Calculated properties

r²SCAN+rVV10 run on orthorhombic Sb2Se3, Sc_Sb, Wyckoff position 4c, coordinated by 5 Se at an average distance of 2.84 Å finished: closest scandium–selenium distance, charge state +2 = 2.68 Å, off-center distance of the Sc dopant, charge state +2 = 0.79 Å, closest scandium–selenium distance, charge state 0 = 2.55 Å, off-center distance of the Sc dopant, charge state 0 = 0.26 Å